Simulation summary

crystal & space group & case & functional & remark & result \\
\hline
an extra Ga atom in amorphous Ta2N & - & relaxed from the largest voids, mean over sites & PBEsol on r²SCAN geometries & not checked against measurements; a learned potential made the glass & solution energy (against bulk Ga) -0.47 eV \\
RuTi & Pm-3m & W on Ti's site, rich limits set by the pure elements or spontaneous vacancies, ignoring other compounds & optB86b-vdW on r²SCAN geometries & not checked against measurements & solution energy (Ru-rich, W from bulk W) 0.27 eV; solution energy (Ti-rich, W from bulk W) 1.80 eV \\
single interstitial Cu atom in a-Ta36Si14N50 & - & geometry-optimized from the largest cavities, site average & PBEsol on r²SCAN geometries & not checked against measurements; a learned potential made the glass; the glass settled further at some sites & solution energy (against bulk Cu) 0.50 eV \\
single interstitial Cu atom in a-Y2O3 & - & defect charge -1, EF at mid-gap, mean over cells (lowest-energy site in each) & HSE06 on r²SCAN geometries & not checked against measurements; a learned potential made the glass; charge or spin leaves the guest in some cells; the glass settled further in some cells & solution energy (against a free Cu atom) -0.28 eV \\
single interstitial Bi atom in a-SiO2 & - & defect charge +1, EF at mid-gap, mean over cells (lowest-energy site in each) & HSE06 on r²SCAN geometries & not checked against measurements; a learned potential made the glass & solution energy (against a free Bi atom) 0.24 eV \\
amorphous TiO2 network & - & one Ar atom, deepest energy well in a single cell, centered 2.11 Å from the closest atom of the undisturbed matrix, with a closest contact of 2.61 Å between Ar and O & PBE0-D3(BJ) on r²SCAN+rVV10 geometries & not checked against measurements; a learned potential made the glass & solution energy (from the free gas, negative if bound) 1.16 eV \\
nickel monosilicide (NiSi) & Pnma & Ni-site In, chemical potentials bounded by the elemental phases or spontaneous vacancy formation, competing compounds not considered & optB86b-vdW on r²SCAN geometries & not checked against measurements & solution energy (Ni-rich, In from bulk In) 3.93 eV; solution energy (Si-rich, In from bulk In) 2.95 eV \\
added lanthanum atom in amorphous SiOₓ at x = 1.5 & - & defect charge +1, EF at mid-gap, mean over cells (lowest-energy site in each) & HSE06 on r²SCAN geometries & not checked against measurements; the glass is a bond-switching model & solution energy (against a free La atom) -4.31 eV \\
single interstitial Mo atom in a-Ti37Al27C36 & - & geometry-optimized from the largest cavities, site average & PBEsol on r²SCAN geometries & not checked against measurements; a learned potential made the glass & solution energy (against bulk Mo) 0.09 eV \\
an extra Ta atom in amorphous Ta50C25N25 & - & relaxed from the largest voids, mean over sites & r2SCAN & not checked against measurements; a learned potential made the glass; the glass settled further at some sites & solution energy (against bulk Ta) -0.23 eV \\
TiAl3 & I4/mmm & Au on Ti's site, rich limits set by the pure elements or spontaneous vacancies, ignoring other compounds & optB86b-vdW on r²SCAN geometries & not checked against measurements & solution energy (Ti-rich, Au from bulk Au) 1.52 eV; solution energy (Al-rich, Au from bulk Au) -0.09 eV \\
iridium (Ir) & Fm-3m & O at a vacancy trap site, oxygen uptake from H2O with H2 evolution, at a site bordered by 3 Ir, counting the cost of creating the vacancy & PBEsol on rescaled r²SCAN geometries & not checked against measurements & solution energy (without zero-point energy) 4.61 eV; solution energy (with zero-point energy from r2SCAN) 4.41 eV \\